{"formula": "Sc4IrPd2Sn", "sg": "R-3m, rhombohedral", "xc": "r²SCAN", "average volume per atom [Å3/atom]": 18.7}
{"formula": "TlIn2NpCl6", "sg": "C2/m", "xc": "r²SCAN+U", "formation enthalpy [eV per atom]": -1.55}
{"formula": "Hg3GeO2F6", "sg": "P-3m1", "xc": "r²SCAN+rVV10", "mean Bader atomic volume of mercury [Å3]": 21.8, "mean Bader atomic volume of germanium [Å3]": 5.5, "mean Bader atomic volume of oxygen [Å3]": 15.1, "mean Bader atomic volume of fluorine [Å3]": 14.6}
{"formula": "BaAgP", "sg": "I41md, tetragonal", "xc": "r²SCAN+rVV10", "mean Bader atomic volume of barium [Å3]": 26.3, "mean Bader atomic volume of silver [Å3]": 23.1, "mean Bader atomic volume of phosphorus [Å3]": 27.6}
{"formula": "YScCu2", "sg": "Amm2", "xc": "r²SCAN", "plasma frequency [eV]": 3.52, "Fermi velocity vF (rms) [×10⁵ m/s]": 3.26, "product of electrical resistivity ρ and carrier mean free path λ [×10⁻¹⁶ Ω m²]": 13.8, "smallest intraband plasma frequency [eV]": 3.12, "max. plasma freq. [eV]": 3.92, "product of bulk resistivity and mean free path (ρ0λ) along the optimal axis [×10⁻¹⁶ Ω m²]": 11.1}
{"formula": "Y5Ir4In", "sg": "P4/mmm", "xc": "r²SCAN", "plasma frequency [eV]": 3.94, "Fermi velocity vF (rms) [×10⁵ m/s]": 5.66, "product of electrical resistivity ρ and carrier mean free path λ [×10⁻¹⁶ Ω m²]": 20.6, "smallest intraband plasma frequency [eV]": 3.90, "max. plasma freq. [eV]": 4.01, "product of bulk resistivity and mean free path (ρ0λ) along the optimal axis [×10⁻¹⁶ Ω m²]": 19.5}
{"formula": "Y3CrAl3Si2", "sg": "P-62m, hexagonal", "xc": "r²SCAN", "density of states at the Fermi energy [per eV per atom]": 0.27}
{"formula": "RbBaPaO4", "sg": "I4mm", "xc": "r²SCAN", "average Bader charge of Rb [e]": 0.83, "average Bader charge of Ba [e]": 1.59, "average Bader charge of Pa [e]": 2.89, "average Bader charge of O [e]": -1.33}